| crystal | case | theory | remark | result |
|---|---|---|---|---|
| free pair of neutral carbon and osmium atoms | most stable electronic state found, E = 0 for the dissociated atoms | scalar-relativistic MP2 | not checked against measurements | interaction energy at a separation of 0.5 Å 689.8 eV; interaction energy at a separation of 0.6 Å 381.4 eV |
| free pair of neutral iron and zirconium atoms | most stable electronic state found, E = 0 for the dissociated atoms | scalar-relativistic PBE0 | not checked against measurements | interaction energy at a separation of 0.25 Å 10585.0 eV; interaction energy at a separation of 0.3 Å 6953.1 eV; interaction energy at a separation of 0.35 Å 4619.2 eV; interaction energy at a separation of 0.4 Å 3210.5 eV; interaction energy at a separation of 0.45 Å 2302.9 eV; interaction energy at a separation of 0.5 Å 1679.7 eV |
| free pair of neutral cesium and thallium atoms | most stable electronic state found, E = 0 for the dissociated atoms | scalar-relativistic ωB97M-V | not checked against measurements | interaction energy at a separation of 0.4 Å 9327.0 eV; interaction energy at a separation of 0.45 Å 6555.1 eV; interaction energy at a separation of 0.5 Å 4768.0 eV; interaction energy at a separation of 0.6 Å 2672.3 eV; interaction energy at a separation of 0.7 Å 1557.7 eV; interaction energy at a separation of 0.8 Å 956.8 eV |
| an isolated pair of neutral P and Sn atoms | lowest electronic state found, relative to the separate atoms | scalar-relativistic r2SCAN | not checked against measurements | interaction energy at a separation of 2 Å -1.962 eV; interaction energy at a separation of 2.2 Å -2.704 eV |
| an isolated pair of neutral Be and Tc atoms | lowest electronic state found, relative to the separate atoms | scalar-relativistic r2SCAN | not checked against measurements; r2SCAN's free Tc atom has a configuration that isn't the lowest in CCSD(T) | interaction energy at a separation of 0.7 Å 133.1 eV; interaction energy at a separation of 0.8 Å 80.67 eV; interaction energy at a separation of 0.9 Å 48.81 eV; interaction energy at a separation of 1 Å 29.75 eV; interaction energy at a separation of 1.1 Å 18.22 eV; interaction energy at a separation of 1.2 Å 10.90 eV |
| an isolated pair of neutral N and Mg atoms | lowest electronic state found, relative to the separate atoms | scalar-relativistic r2SCAN | not checked against measurements | interaction energy at a separation of 0.3 Å 917.2 eV; interaction energy at a separation of 0.35 Å 640.4 eV; interaction energy at a separation of 0.4 Å 454.5 eV; interaction energy at a separation of 0.45 Å 327.8 eV; interaction energy at a separation of 0.5 Å 240.2 eV; interaction energy at a separation of 0.6 Å 135.5 eV |
| free pair of neutral silicon and tantalum atoms | most stable electronic state found, E = 0 for the dissociated atoms | scalar-relativistic LDA | not checked against measurements | interaction energy at a separation of 0.25 Å 9568.0 eV; interaction energy at a separation of 0.3 Å 6067.8 eV; interaction energy at a separation of 0.35 Å 4050.2 eV; interaction energy at a separation of 0.4 Å 2813.7 eV; interaction energy at a separation of 0.45 Å 2003.1 eV; interaction energy at a separation of 0.5 Å 1445.7 eV |
| free pair of neutral silver and platinum atoms | most stable electronic state found, E = 0 for the dissociated atoms | scalar-relativistic Hartree-Fock | not checked against measurements; lacks spin-orbit coupling, which matters here | interaction energy at a separation of 1.1 Å 180.6 eV; interaction energy at a separation of 1.2 Å 117.5 eV; interaction energy at a separation of 1.3 Å 77.87 eV; interaction energy at a separation of 1.4 Å 51.31 eV; interaction energy at a separation of 1.5 Å 33.87 eV; interaction energy at a separation of 1.6 Å 22.35 eV |